Calculated properties

The (v_N + O_N) complex in beta-silicon nitride (No. 176) (3-fold Si-coordinated N site (mean distance 1.73 Å) and 3-fold Si-coordinated N site (mean distance 1.74 Å), total magnetic moment 0 μB for q = 0 and 1 μB for q = -1, metastable configuration for q = -1) was studied in DD-r2SCAN + one-dimensional multiphonon theory with HSE06 coupling (remark: from an extrapolated curve; such values missed their lab check badly, and real capture can be far faster), where its electron capture cross-section σ_n at 300 K via direct multiphonon emission, defect charge q = 0 before capture equals 3.1e-18 cm².
Within harmonic transition-state theory on rev-vdW-DF2, acac loss from adsorbed Ru(acac)2(CO)2, giving Ru(acac)(CO)2* and acac*, over Ru(0001) at a precoverage of 5.0 O atoms per nm² (1.59 nm² cell, acac: acetylacetonate) (remark: this method missed its lab check on clean surfaces' barriers; a lower path may have been missed; DFT didn't follow the whole path; may be too fast, as any rise to the separated fragments isn't counted) is found to have a 200 °C forward rate constant, log10(k/s⁻¹) of 6.0, a 300 °C forward rate constant, log10(k/s⁻¹) of 7.3 and a 400 °C forward rate constant, log10(k/s⁻¹) of 8.2.
A Ru_i center in ordered Ga0.875Al0.125As (No. 216) (ordered phase of the alloy) was studied in r2SCAN, where its d_min(Ru–Ga), q = +2 equals 2.56 Å, its d_min(Ru–Ga), q = +1 equals 2.55 Å and its d_min(Ru–Ga), q = 0 equals 2.53 Å.
Within r2SCAN+rVV10, the reaction AsH2C(CH3)3(g) + Cl* → AsHC(CH3)3* + HCl(g) (exchange with a surface group; the molecule's H atom bonds to the surface group's Cl atom, and the rest of the molecule stays on the surface) at a surface Ga atom on otherwise adsorbate-free GaP(110) (with H bound to one P next to the site, in a cell of 1.25 nm²) (remark: its k-points omit Γ, so the gap may be too wide) is found to have a vacuum-aligned highest occupied eigenvalue of the initial slab of -6.01 eV, a position of the initial slab's lowest empty electronic state relative to E_vac of -4.10 eV, an ε_HOMO of the product slab relative to the vacuum level after removal of any volatile product of -5.27 eV and an energy of the slab's lowest unoccupied state relative to the vacuum level after reaction and removal of any gas-phase product of -3.69 eV.
A surface Hf atom (bonded to 5 F and O, and to N of the adsorbate; 0.7 Å below the adsorbate-free surface's top heavy atom) beside intact adsorbed ZrCp(NMe2)3 on fluorinated monoclinic HfO2(-111), with 18.3 F per nm² (coverage 0.76 per nm²) was studied in r2SCAN ΔSCF on r2SCAN+rVV10 geometries (remark: its lab check passed, but had no case like this; the surface is metastable, as it has a lower form; partly dissociated, with a bond stretched by over 18%; a bond of the surface opens; less sure, as electrons probably drifted into a level that the hole pulls down; less sure for a transition metal in a compound), where its Hf 4f7/2 core-level shift with respect to the substrate line equals 1.49 eV and its final-state contribution to the Hf 4f7/2 core-level shift relative to the substrate peak equals 0.21 eV.
Within RPBE//rev-vdW-DF2, the reaction CH3CHCH* → CH2CHCH* + H* on Ir(100) (remark: not checked against measurements) is found to have a reaction energy for separately adsorbed reactants and products of -0.39 eV.
Within rev-vdW-DF2, the band of the rock of CH3 bonded to Si (the higher in wavenumber of 2 such; 2 modes per cell) at the reacting site after the step SiMe2(NMe2)2 → SiMe2(NMe2)* + NMe2* on bare α-Al2O3(0001) (1.4 nm² cell) (remark: such values missed their lab check in r2SCAN+rVV10; other bonds also changed, which the equation doesn't show; the product may have lower forms) is found to have an intensity-weighted harmonic frequency ΣI_iω_i/ΣI_i of 846 cm^-1.
Within r2SCAN+rVV10 with PBEsol's Born charges and ε∞, Be-alloyed rock-salt SrO containing 4 Be in place of Sr per 16 formula units (one special quasirandom structure, stress-free geometry, space group P1, pseudocubic a ≤ b ≤ c, mechanically clamped single domain at 0 K) (remark: not checked against measurements) is found to have a differential permittivity along b averaged over fields from −1 to +1 MV/cm of 12.5, a b-axis polarization induced by an electric field of 1 MV/cm of 1.02 μC cm⁻² and a volumetric capacitive energy density at 1 MV cm⁻¹ along b of 0.51 J/cm³.